Task: estimate the r2SCAN+rVV10 result for wurtzite GaN with Dy on 33.3% of the cation sites (stress-free, one quasi-random Ga32Dy16N48 cell, uniform polarization reversal through the layered hexagonal structure) (remark: 4f levels left out).
Answer: volume per cation site at the transition state 26.13 Å^3, c/a at the transition state 1.366 and computed band-gap energy (at the transition state) 1.5 eV

Task: estimate the DFT-r2SCAN result for an In atom (neighbours O at 2.06, 2.07, 2.10, 2.10 and 2.48 Å; nearest metal Ga at 3.02 Å; 2.33 Å from the defect) at an O vacancy (charge +1; the missing O was bonded to 3 In and 1 Ga; nearest metals Ga at 1.5 Å, In at 1.9 Å, In at 2.3 Å, In at 2.9 Å and Ga at 3.7 Å) in amorphous oxide with a metal composition of In:Ga:Zn = 3:2:1 (remark: a learned potential made the glass; this form is never the stable one in HSE06).
Answer: integrated s spin density within the atom's PAW sphere -0.001 electrons, l = 1 projected spin population in the atom's PAW augmentation sphere -0.001 electrons and l = 2 spin population in the atom's PAW augmentation sphere 0.003 electrons